Simulation summary

δ′-NbN (P6₃/mmc), F_{N} center, on 1 of 18 sublattice sites by LDA (remark: doubtful: it includes the strain energy of another functional's geometry) => energy of substitution 2.34 eV
tetragonal ordered SrMgSi₀.₅Ge₀.₅ (P4mm), Zn_{Mg} center, on 1 of 8 sublattice sites by r2SCAN => energy of substitution 0.35 eV
monoclinic ordered Sn₀.₄₃₇₅Ge₀.₁₂₅Si₀.₄₃₇₅ (P2), Ga_{Sn} center (site 4 of 5), on 1 of 14 sublattice sites by HSE06 => energy of substitution 0.20 eV
monoclinic BiTe₂ (C2/m), S_{Te} center (site 3 of 4), on 1 of 24 sublattice sites by rVV10 => energy of substitution -0.25 eV
monoclinic Sr₃PtPd₈ (C2/m), Cd_{Pd} center (7-fold site), on 1 of 24 sublattice sites by HSE06 => energy of substitution -0.57 eV
tetragonal ordered Cd₀.₂₅Zn₀.₇₅Te (P-4m2), Bi_{Te} center (next to 2 Cd and 2 Zn), on 1 of 16 sublattice sites by LDA (remark: doubtful: it includes the strain energy of another functional's geometry) => energy of substitution 1.62 eV
monoclinic BaZrGeO₅ (C2/c), Bi_{Ge} center, on 1 of 4 sublattice sites by r2SCAN+rVV10 => energy of substitution 3.78 eV
orthorhombic BeZn₇Te₈ (Amm2), Cd_{Zn} center (site 2 of 4), on 1 of 14 sublattice sites by TM (remark: doubtful: it includes the strain energy of another functional's geometry) => energy of substitution 0.06 eV
wurtzite InAs (P6₃mc), Li_{In} center, on 1 of 18 sublattice sites by PBEsol => energy of substitution 0.91 eV
rhombohedral Ag₃Cu₂ (R-3m), Zn_{Cu} center (next to 3 Ag and 9 Cu), on 1 of 16 sublattice sites by MACE-MPA-0 (machine-learned potential) => energy of substitution -0.41 eV
K3NbO8 (I-42m), Rb substituting for K (8-fold site), 1 in 12 by PBEsol => energy of substitution 0.06 eV
triclinic Na₂H₄NiSe₂O₁₀ (P-1), Te_{Se} center, on 1 of 4 sublattice sites by HSE06 (remark: doubtful: two programs disagree under PBEsol) => energy of substitution 0.13 eV